DFT results

At the RPBE on rescaled r2SCAN geometries level, C trapped at a vacancy of Ru in Ru2Al3 (I4/mmm) (C next to 4 Ru and 1 Al, one Al atom moved from its own site to a site of Ru) (remark: not checked against measurements) shows an interstitial C–vacancy binding energy without zero-point correction (positive = attractive) of 0.42 eV and a C–vacancy binding energy (relative to interstitial C, positive for attraction, with r2SCAN ZPE correction) of 0.44 eV.